First-principles data

At the r2SCAN+rVV10 level, AuPSe (space group #29) shows a layer exfoliation energy of 26.8 meV/Å², an E_exfoliation of 148 meV/atom and an ionization potential of the 2D sheet of 5.46 eV. At the r2SCAN+rVV10 level, MnPSe4 (space group C2/m) shows a layer exfoliation energy of 20.4 meV/Å², an E_exfoliation of 72 meV/atom, a Fermi-level DOS of the isolated layer of 0.24 per eV per atom, a work function of the layer of 5.23 eV and a net magnetisation M of the isolated layer of 2.34 μB per formula unit.